Simulation summary

A neutral Nb vacancy (site 5 of 5) in orthorhombic InPd3Nb12 (Pmmm) (supercell size: 32 atoms, reference: pure elements) was studied in r²SCAN, where its ΔEf equals 2.32 eV.